Q: What does r2SCAN ΔSCF on r2SCAN+rVV10 geometries give for a surface Al atom (bonded to 3 N, and to F of the adsorbate; 1.8 Å below the adsorbate-free surface's top heavy atom) beside intact adsorbed HF on AlN(0001), with three F for every four top Al atoms (coverage 1.00 per nm²) (remark: its lab check passed, but had no case like this; the slab has an unscreened polarization field; partly dissociated, with a bond stretched by over 18%; the slab's own field lowers the top's lines by roughly 0.55 eV against the substrate's; its calibration, in a metal, may not carry over; a bond of the surface opens)?
A: The binding energy Eb of the aluminum 2p3/2 level with respect to the vacuum level of the surface without adsorbates (calibrated to one measured line) is 80.46 eV.